Computed values

formula, symmetry, case, method, remark, result
YRhNi, Imma, -, PBEsol, -, frequency of the lowest Γ-point optical mode (negative values denote imaginary frequencies) 99.33 1/cm; λ_ep 0.352; electronic MFP λ_e (T = 300 K) 4.606 nm
monoclinic CuAl₅, P2/m, in the AgAl₅ lattice, WC, -, electronic DOS in a window of about ±0.2 eV centered on the Fermi energy 0.389 states/eV per atom
triclinic ordered Ge₀.₅SiSn₀.₅PbC₂, P1, uniaxially strained by +1% along [001], OFR2, -, cell volume per atom 16.2 Å³ per atom
Co2AlSi3, Pn-3m, -, GAM, -, cell volume per atom 12.7 Å³ per atom
orthorhombic BaYAgSe₃, Cmcm, -, r2SCAN, without LO-TO splitting, ω_max(Γ) 192 1/cm
orthorhombic Sb₂Se₃, -, -3% biaxial (100) strain at constant perpendicular cell length, PET-OMat-S+D3(BJ) (machine-learned potential), -, frequency of the lowest Γ-point optical mode (negative values denote imaginary frequencies) 25.62 1/cm
monoclinic Pd₃CuAg₂O₆, P2/m, -, PBEsol, -, theoretical bandgap 0.00 eV
orthorhombic Fe₅Ga, Cmmm, -, PBEsol, -, cell volume per atom 11.3 Å³ per atom
rhombohedral Sc₂SnN, R3̄m, -, PBEsol, without LO-TO splitting, ω_max(Γ) 490 1/cm
Ga3AlAs2Sb2, P3m1, -, AK13, doubtful: the gap is so narrow that the bands may be inverted, harmonic mean of the directional hole effective masses 0.154 m_e
trigonal ordered Zr₁.₅Ti₀.₅BiSb, P3m1, -, PBEsol, -, ΔE_f -0.50 eV/atom
monoclinic Al₂Ga₂GeSb₂Te, C2, -, r2SCAN, -, harmonic mean of the directional hole effective masses 0.244 m_e; highest Γ-point phonon frequency of the simulation cell 354.4 1/cm; alloy formation enthalpy from the I4̄2m parent compounds Ga₄GeSb₂Te and Al₄GeSb₂Te 1.852 meV/atom
MgTiRhIn, F-43m, on the lattice of MgTiRhAl, GW (G0W0 from r²SCAN), -, theoretical bandgap 1.07 eV
monoclinic InGa₃N₃As, Cm, -, PBEsol, -, frequency of the lowest Γ-point optical mode (negative values denote imaginary frequencies) 70.18 1/cm
CdCN2, R-3m, +0.5% biaxial strain in the (0001) plane, PBEsol, -, frequency of the lowest Γ-point optical mode (negative values denote imaginary frequencies) 186.6 1/cm; direction-averaged optical dielectric constant 4.610; long-wavelength index of refraction (isotropic average) 2.147; birefringence Δn (n_e − n_o) 0.734
tetragonal CuInSiTe₄, I4̄, -, MACE-MPA-0 (machine-learned potential), -, bulk modulus 27 GPa